First-principles data

Task: estimate the r²SCAN+U result for the radium iron ruthenium oxide RaFeRuO6 [#149].
Answer: mean Ra Bader volume 29.4 Å^3, mean Fe Bader volume 6.4 Å^3, mean Ru Bader volume 10.0 Å^3 and mean O Bader volume 14.3 Å^3

Task: estimate the r2SCAN result for K2Cd(CO3)2 [R-3m].
Answer: mean K Bader volume 18.0 Å^3, mean Cd Bader volume 14.3 Å^3, mean C Bader volume 3.4 Å^3 and mean O Bader volume 14.9 Å^3